DFT results

With ωB97X-D3(BJ), we obtain for the gas-phase reaction Ta((CH$_{3}$)$_{3}$CN)(N(CH$_{3}$)$_{2}$)3 + SiH$_{4}$ → Ta((CH$_{3}$)$_{3}$CNH)(N(CH$_{3}$)$_{2}$)3(SiH$_{3}$) a Hirshfeld charge on the Ta in the product of 0.61 e.